First-principles data

| formula | space group | system | theory | remark | result |
|---|---|---|---|---|---|
| an isolated pair of neutral Fe and I atoms | - | lowest electronic state found | scalar-relativistic r2SCAN | - | highest occupied molecular orbital energy at a separation of 2.2 Å -4.28 eV |
| C_i in the Ru(0001)-electrode/amorphous SiO2/Ru(0001)-electrode stack with 1.1 nm⁻² of excess O | - | 1.0 Å from the outermost atomic plane of the electrode at interface 1, 10.5×10¹³ cm⁻² | LAK | one site in one model; only its sign was checked against measurements | electron barrier shift (positive for an increase in effective work function) 0.10 eV |
| the aqueous cleavage of the Ge-H bond of Ge(SiH3)(OH)2-H (a cluster model of SiGe) by OH⁻ | - | 3 further explicit waters, etchant at 1 mol/L, associative path | ωB97M-V/SMD//B3LYP-D4 | this method missed its lab check; ωB97M-V's barriers for Ge and SiGe are far above those from measured etch rates | ΔE‡_elec(gas) contribution to ΔG‡ (25 °C) -48.4 kJ/mol; implicit solvation term in ΔG‡ (25 °C) 73.7 kJ/mol; ZPE contribution to ΔG‡ at 25 °C 2.1 kJ/mol; thermal enthalpy contribution to the Gibbs free energy of activation at 25 °C -5.8 kJ/mol; entropy term (-TΔS) of the free energy barrier at 25 °C 65.3 kJ/mol |
| the gas-phase reaction HF + cyclo[OSiH2OSiH2OSiH2] → HOSiH2OSiH2OSiH2F | - | second reactant: a molecular model of a siloxane ring of three Si; surface modeled: silica | PBE0-D3(BJ)//ωB97X-D3(BJ) | not checked against measurements | 298 K activation enthalpy for the singlet channel measured from the separated-reactant asymptote 59.6 kJ/mol |
| Cu | - | substitutional Ag (Ag(Cu)) | RPBE | the same calculation in PBEsol missed its lab check | relaxation volume ΔV_rel 6.6 Å^3; dE_f/dε for biaxial strain in the (111) plane, tension positive -67 meV/%; formation energy change per unit tensile strain under [100] uniaxial stress -10 meV/% |
| reactant complex of the gas-phase reaction HfCpCl3 + cyclo[NHSiH2NHSiH2] → Hf(cyclo[NSiH2NHSiH2])CpCl2 + HCl | - | singlet; second reactant: a molecular model of a silazane ring of two Si; surface modeled: silicon nitride | ωB97X-D3(BJ) | - | Hf–Cl distance (bond broken in the reaction) 2.43 Å; Mayer bond order of the reaction's scissile Hf–Cl bond 0.93; H–N distance (bond broken in the reaction) 1.02 Å; Mayer bond order of the reaction's scissile H–N bond 0.90; distance between the Hf and N atoms that become bonded in the reaction 2.33 Å; MBO of the Hf–N bond that forms in the reaction 0.43 |
| Σ73 (11 -3 4)[11-2] symmetric tilt grain boundary in bcc W | - | - | PBEsol + Landauer transport | the same calculation in r2SCAN missed its lab check | Sharvin-corrected specific resistance 1.45 fΩ m²; electron reflection coefficient R (mean) 57.6 %; G/A (Landauer) 0.3987 ×10¹⁵ S/m² |
| otherwise uncovered silicon (001) surface with 2×1 periodicity | - | reaction Cl* + H* → HCl(g) (recombinative desorption) at facing atoms of two dimer rows (Si-Cl and Si-H), 2.36 nm² surface cell | r2SCAN+rVV10 | not checked against measurements; a state with two lone dangling bonds may have a lower, spin-polarized form | E_rxn to fully separated products 2.75 eV; reaction energy with products still adsorbed 2.34 eV; desorption energy of the gaseous product 0.40 eV |
| 4H-SiC | - | Cl–H defect pair (Cl(C)–H(i)), 4H polytype, charge -1, C1 but nearly Cs symmetry, local vibrational mode: the 3rd highest of 3 | PBEsol at r2SCAN's lattice | - | harm. freq. 1382 cm-1 |
| hafnon (HfSiO4) | - | Mo on the Si site (Mo(Si)), each chemical potential set to the energy per atom of the pure element | HSE06 | a hybrid suits this metal reservoir poorly; not checked against measurements | E_form (E_F at midgap) 5.64 eV; most stable charge state with the Fermi level at midgap 1 e; formation energy (charge +2, Fermi level at VBM) -0.78 eV; formation energy (charge +1, Fermi level at VBM) 2.04 eV; formation energy (charge 0, Fermi level at VBM) 5.72 eV; formation energy (charge -1, Fermi level at VBM) 10.87 eV |
| decomposition of adsorbed RhH(PF3)3 to adsorbed RhH(PF3)2 and adsorbed PF3 on Al/Rh-terminated RhAl(110) | - | - | RPBE//rev-vdW-DF2 | - | activation barrier relative to the adsorbed reactant 0.67 eV |
| gaseous Ru(NH2)⁻ | - | anion of: amidoruthenium | ωB97M-V//ωB97X-D3(BJ) | a ground state's spin is unsure; spin-contaminated | ground-state spin multiplicity (2S + 1) 3 |
| H interstitial in amorphous In-Ga-Zn-O (In:Ga:Zn = 1:3:2) | - | E_F at the CBM, referenced to ½H2 | HSE06 | a learned potential made the glass; not checked against measurements; some of its traps are shallow in r2SCAN, and may ionise in a larger cell | formation energy standard deviation among defect sites, charge -1 0.29 eV |
| amorphous SiOCN with 11% H (modelled as Si40O40N18C10H14) | - | one Xe atom, at one cell's lowest site, centred 2.95 Å from the nearest atom of the undisturbed glass, closest contact Xe to H 2.97 Å | PBE0-D3(BJ) on r2SCAN+rVV10 geometries | not checked against measurements; the glass is a bond-switching model | gas insertion energy E_ins (w.r.t. the free gas, negative for binding) -0.46 eV |
| alpha-quartz SiO2 | P3221 | Ag on Si's site, in its lowest form at each charge | HSE06 | depends on the cell's size; not checked against measurements | E_f(strained) − E_f(unstrained) for q = -1 at E_F = E_VBM, hydrostatic ΔV/V_0 = -1.5% 91 meV; E_f(strained) − E_f(unstrained) for q = -1 at E_F = E_VBM, hydrostatic ΔV/V_0 = +1.5% -80 meV; formation energy at -2% (001) biaxial strain relative to the unstrained crystal, charge state -1, Fermi level at the valence band maximum 170 meV; formation energy at +2% (001) biaxial strain relative to the unstrained crystal, charge state -1, Fermi level at the valence band maximum -97 meV; E_form(ε = -1%) − E_form(ε = 0), uniaxial σ ∥ [100], q = -1, E_F = E_V, lowest-energy orientation 23 meV; E_form(ε = +1%) − E_form(ε = 0), uniaxial σ ∥ [100], q = -1, E_F = E_V, lowest-energy orientation -63 meV |
| gas-phase reaction Co(CO)4 → Co(CO)3 + CO | - | - | CCSD(T)//PBE0-D3(BJ) | - | bond dissociation enthalpy (BDE) at 298 K 140.6 kJ/mol |
| zinc-blende GeSi | F-43m | Pb on Ge's site | HSE06 | - | d_min(Pb–Si), q = 0 2.54 Å; Pb dopant offset from the lattice site at q = 0 0.03 Å |
| aluminum-doped 3C-SiC (F-43m) with [Al_Si] = 4.5×10²⁰ cm⁻³ (0.926% of that sublattice) | - | periodic dopants in the neutral charge state, lattice vectors of the r2SCAN-relaxed undoped host, spin-orbit effects omitted | LAK on r2SCAN geometries | the same calculation in HSE06 missed its lab check | rigid-band optical mass of the undoped host at the same hole density 0.686 m_e; bare plasma frequency ω_p of the pristine host under rigid-band p-type doping to the same carrier density 0.949 eV |
| amorphous Si3N4 with 4.3 NH2 and 4.3 NH per nm² | - | reaction [C11H19O2]* + Ru(tmm)(CO)3 → [C11H19O2]Ru(tmm)(CO)2* + CO (Ru(tmm)(CO)3 = tricarbonyl(trimethylenemethane)ruthenium) at a full inhibitor layer of 2,2,6,6-tetramethyl-3,5-heptanedione (enol) (bound by Hthd + NH2* → C11H19O2* + NH3; 1.7 per nm²), 1.16 nm² cell | optB88-vdW//r2SCAN+rVV10 | not checked against measurements; an unconfirmed saddle; its edge-sharing tetrahedra may be unusually reactive; one patch of a glass that a learned potential made; the slab has a lower form | ΔE_TS (vs. separated reactants) 1.85 eV; activation barrier relative to the adsorbed state 2.53 eV |
| an isolated pair of neutral F and V atoms | - | lowest electronic state found, relative to the separate atoms | scalar-relativistic PBE0 | not checked against measurements | pair potential V(r) at r = 1.5 Å -4.076 eV |
| reduced-density amorphous InGaZnO4 (ρ = 5.24 g cm⁻³) | - | O atom (bonded to 1 In, 1 Ga and 1 Zn; 3.70 Å from the defect) at interstitial H (charge +1; as a hydroxyl; nearest metals Zn at 2.5 Å, In at 2.7 Å, Ga at 3.2 Å, Ga at 3.4 Å and Zn at 3.5 Å) | r²SCAN | such values missed their lab check; a learned potential made the glass | ¹⁷O C_Q 5.03 MHz; asymmetry parameter of the nuclear quadrupole interaction 0.50 |
| polar o-Hf0.5Zr0.5O2 with 18.8% of the cations replaced by Sm and 4.69% of the O sites left vacant as compensation | - | zero external stress, one Hf13Zr13Sm6O61 SQS supercell, one domain, index 1 for the long axis and 3 for the polar axis, pointing along P relative to fluorite | r²SCAN | not checked against measurements; the polar phase is strongly distorted; a more distorted form of the stress-free polar phase is lower | piezoelectric constant e33 -0.60 C/m²; piezoelectric constant e31 -0.04 C/m²; piezoelectric constant e32 -0.51 C/m²; piezoelectric constant e15 0.03 C/m²; piezoelectric constant e24 0.64 C/m² |
| fragmentation of a free LiH molecule into Li⁺ + H⁻ by inelastic electron scattering | - | - | r2SCAN-D4//ωB97X-D3(BJ) | not checked against measurements | reaction threshold energy from thermochemistry at 0 K 6.99 eV |
| methyl-terminated OSG (SiCOH) with Me/Si ≈ 0.67 (Si27C18O45H54 cell) | - | reaction Si-CH3 + CH3OH → Si-OCH3 + CH4 of one molecule with one Si-CH3 bond, one bond chosen as representative, 1.83 Å long, coordination 3 O + 1 C at the attacked Si and 3 H + 1 Si at the leaving C, angles to the bond at that C 109°, 111°, 112° | r2SCAN+rVV10 | the glass is a bond-switching model | ΔZPE of the pre-reaction complex (vs. free molecule + bare glass) 0.07 eV; ZPE correction to the barrier measured from the separated reactants (free gas and empty glass) -0.06 eV; ΔE_ZPE for the reaction of the free gas with the empty glass, with the by-product removed to the gas phase -0.01 eV |
| polar dissociation of an isolated Co(C2H4)2 molecule to Co(C2H4)⁻ and C2H4⁺ by electron impact | - | - | ωB97M-V//ωB97X-D3(BJ) | not checked against measurements; unsure, as CCSD(T) disagrees; spin-contaminated; a ground state's spin is unsure | reaction threshold energy from thermochemistry at 0 K 11.51 eV |
| surface reaction Al(CH3CH(CH2)CH3)3Br(ads) + TiBr3(ads) → Al(CH3CH(CH2)CH3)2Br(ads) + Ti(CH3CH(CH2)CH3)Br3(ads) on Al3Ti(110) with Al termination | - | - | harmonic transition-state theory on optB88-vdW//rev-vdW-DF2 | the same calculation in rev-vdW-DF2 missed its lab check on barriers | log10 of the backward rate constant in site⁻¹ s⁻¹ at 300 °C and unit coverages 5.7 |
| Li5Tl2 | #166 | at the r2SCAN equilibrium geometry | r2SCAN + Boltzmann transport with a constant relaxation time | this method missed its lab check on Hall coefficients for a constant mean free path; a component's sign depends on the scattering that is assumed | ordinary R_H (B ∥ a, B → 0, 295 K) -0.631 ×10⁻¹⁰ m³/C; ordinary weak-field Hall coefficient at 295 K with the field along the c axis (negative for electron-like carriers) 1.88 ×10⁻¹⁰ m³/C; low-field ordinary Hall constant at 295 K, averaged over field directions (positive if hole-like) 0.207 ×10⁻¹⁰ m³/C |
| the gas-phase dissociation TiCl3(OAc) → TiCl3 + OAc | - | - | PBE0-D3(BJ)//ωB97X-D3(BJ) | not checked against measurements | 0 K bond dissociation energy 3.85 eV |
| Mo | #229 | - | RPBE on rescaled r2SCAN geometries | not checked against measurements | bulk Sharvin conductance per unit area in the [001] direction at 300 K 1.25 ×10¹⁵ S/m² |
| dissociation of gas-phase HfH2F⁺ into HfH2⁺ and F | - | - | ωB97M-V//ωB97X-D3(BJ) | not checked against measurements | D(0 K) 6.67 eV |
| the aqueous cleavage of the Ge-Ge bond of GeH(GeH3)F-GeH3 (a cluster model of germanium) by F⁻ | - | 3 further explicit waters, etchant at 1 mol/L, associative path | PBE0-D3(BJ)/SMD//B3LYP-D4 | this method missed its lab check; a structure keeps a stray imaginary mode | ΔG of the second intermediate vs. separated reactants (bond broken, new group bound to the center, 25 °C) 127.5 kJ/mol |
| the reaction RhO(hfac)* → RhO* + hfac* on Rh(111) | - | hfac: hexafluoroacetylacetonate | r2SCAN+rVV10//rev-vdW-DF2 | the same calculation in rev-vdW-DF2 missed its lab check; the slab's lower magnetic state isn't used | activation barrier relative to the adsorbed reactant 0.73 eV |